Calculated properties

Ru(PF₃)₂(a) → Ru(PF₃)(a) + PF₃(a) on the ruthenium (0001) surface by harmonic transition-state theory on r2SCAN+rVV10//rev-vdW-DF2 (remark: the same calculation in rev-vdW-DF2 missed its lab check on barriers; a bond is so stretched that an adsorbate may be little more than its pieces; a ligand is bound by another atom than usual; an earlier saddle may be higher) => log10 of the backward rate constant in site⁻¹ s⁻¹ at 300 °C and unit coverages 3.1
beta-silicon nitride [P6₃/m], P(Si) defect, +1 charge state, 1 × 10²⁰ defects per cm³, excluding scattering by free carriers, isotropic average by PBEsol (partly with r2SCAN force constants) + T-matrix and Boltzmann transport (remark: the same calculation in r2SCAN missed its lab check on dopants that give free carriers; the defect's scattering is probably a little low; this method makes the pure crystal's conductivity far too high) => κ_ph at room temperature for a 20 nm phonon-boundary scattering length 22.2 W m-1 K-1, κ_ph at room temperature for a 100 nm phonon-boundary scattering length 54.2 W m-1 K-1, κ_ph at room temperature for a 1000 nm phonon-boundary scattering length 109 W m-1 K-1
4H-SiC [P63mc], interstitial H, 4H polytype, charge 0, spin 1/2, about C3v symmetry, nucleus: Si with 4 C at 1.88 to 1.90 Å, 3.65 Å from the atom with the most spin, mean of 3 alike by DD-PBE0 on HSE06 geometries (remark: this charge is never the stable one) => atomic spin population (Voronoi partitioning) 0.006 electrons
perovskite SrTiO₃ supercell of 4 formula units with 1 Ti replaced by Zn and another 2 by Nb, most stable configuration found, fully relaxed cell, P1 symmetry by DFT (PBEsol) (remark: not checked against measurements) => wavenumber of the lowest-lying optic mode at the Brillouin-zone centre (20-atom cell, no LO–TO splitting) 48 1/cm, highest zone-centre optical phonon frequency in the 20-atom cell without LO-TO splitting 813 1/cm
gas-phase dissociative electron attachment e⁻ + acnac → CH3C(O)CHC(CH3)NCH2⁻ + H, parent molecule: the neutral radical of the 4-methylamino-3-penten-2-onato ligand by ωB97M-V//ωB97X-D3(BJ) (remark: not checked against measurements) => thermodynamic threshold energy at 0 K 1.18 eV
tungsten-doped SnO₂ (P42/mnm) with [W_Sn] = 8.6×10²⁰ cm⁻³ (3.12% of that sublattice), periodic neutral impurities, r2SCAN lattice of the undoped host, spin-orbit coupling neglected by TASK on r2SCAN geometries (remark: not checked against measurements; dopant states pin the Fermi level, so the carrier count is an estimate) => computed mean energy of the majority-spin W d level in the gap (above the valence band edge) 1.94 eV, computed bottom of the majority-spin W d level in the gap (above the valence band edge) 1.93 eV, computed top of the majority-spin W d level in the gap (above the valence band edge) 1.94 eV, filling of the majority-spin W d level in the gap 100 %, share on W of the majority-spin W d level in the gap 71 %
gas-phase elimination of an atomic fluorine anion from TaH₂F₃⁻ to leave TaH₂F₂ by ωB97M-V//ωB97X-D3(BJ) (remark: not checked against measurements) => dissociation energy at 0 K 3.75 eV
fluorinated wurtzite ZnO(0001), with 5.6 bridging F per nm², after adsorbing 3.7 HF per nm², 1.08 nm² cell by r2SCAN+rVV10 (remark: a rebuilt layer, which a real surface needn't reach; the polar slab has an unscreened field) => E_v of the slab's upper half relative to E_vac -5.84 eV, lowest empty level of the top half of the slab, measured from vacuum -4.15 eV
gaseous PbOCl2⁻, doublet, anion of: dichlorooxolead by ωB97X-D3(BJ) => Hirshfeld atomic charge of Pb 0.27 e, Hirshfeld atomic charge of O -0.40 e, Hirshfeld charge per Cl atom -0.44 e, Hirshfeld spin density on Pb 0.02, Hirshfeld spin density on O 0.95, Hirshfeld spin population on each Cl atom 0.01
substitutional defect O_Se in an unsupported InSe sheet one monolayer thick by r2SCAN+rVV10 (remark: not checked against measurements) => ΔH_f(q = 0) vs O₂ gas and solid Se -1.07 eV
polar o-phase (Pca21) ZrO₂ (110) film with 8 layers of metal ions and vacuum on both sides, 37 Å² surface cell with 3 O chemisorbed on each side in a peroxide configuration, polar along [001] by r2SCAN+rVV10 (remark: not checked against measurements) => average Bader charge per cation in cation layer 1 from each surface, both sides averaged 2.61 e, average Bader charge per cation in cation layer 2 from each surface, both sides averaged 2.66 e, average Bader charge per cation in cation layer 3 from each surface, both sides averaged 2.68 e, average Bader charge per cation in cation layer 4 from each surface, both sides averaged 2.68 e
gas-phase reaction Pt(CH3)3Cp → Pt(CH3)2 + cyclo[CH(CH3)CHCHCHCH] by PBE0-D3(BJ) (remark: not checked against measurements) => Δ_rH(298 K) 141.3 kJ/mol, reaction entropy ΔS at T = 298 K and p = 1 bar 168 J/(mol K)
aluminum nitride [P6₃mc], hexagonal wurtzite, hydrostatic pressure held at 8 GPa, stretched along [0001], other stresses kept at their hydrostatic values, stress and strain zeroed after pressurization by DFT (r2SCAN) => volumetric strain at a tensile strain of 1% 0.6 %, volumetric strain at a tensile strain of 2.5% 1.5 %, volumetric strain at a tensile strain of 5% 3.1 %, volumetric strain at a tensile strain of 7.5% 4.9 %, volumetric strain at a tensile strain of 10% 6.8 %, volumetric strain at a tensile strain of 12.5% 8.8 %
amorphous Ga-Zn-O with Ga:Zn = 1:5, O atom (neighbours Ga at 1.88 Å (which has 3 O), Zn at 2.03 Å (4 O), Zn at 2.04 Å (4 O), Zn at 2.10 Å (4 O); 3.47 Å from the defect) at an O vacancy holding one H (charge 0; as H on metal; the missing O was bonded to 1 Ga and 3 Zn; nearest metals Ga at 1.7 Å, Zn at 2.0 Å, Zn at 2.0 Å, Zn at 2.2 Å and Zn at 3.1 Å) by HSE06 on r2SCAN geometries (remark: not checked against measurements; a learned potential made the glass; this form is never the stable one in HSE06) => ¹⁷O isotropic hyperfine coupling constant -47.8 MHz, oxygen-17 principal hyperfine parameter A of smallest magnitude -35.6 MHz, principal ¹⁷O HFCC (middle in magnitude) -36.0 MHz, ¹⁷O hyperfine tensor eigenvalue of greatest magnitude -71.8 MHz
the gas-phase dissociation GaCl2(NH3)⁺ → GaCl(NH3) + Cl⁺ by ωB97M-V//ωB97X-D3(BJ) (remark: not checked against measurements) => dissociation energy at 0 K 8.85 eV
protonolysis reaction TiCl₄ + CH₃CH(CH₃)OH → Ti(CH₃CH(CH₃)O)Cl₃ + HCl in the gas phase by PBE0-D3(BJ)//ωB97X-D3(BJ) (remark: the same calculation in ωB97M-V missed its lab check on transition metals' reaction enthalpies) => Δ_rH(298 K) -23.7 kJ/mol